First-principles data

According to r2SCAN, Mn solute at the Σ5(310)[001] STGB in bcc Mo (one solute atom per 0.78 nm²) (remark: this method missed its lab check) has a segregation energy at the preferred site with respect to the substitutional position in bulk Mo (negative = exothermic) of -0.22 eV.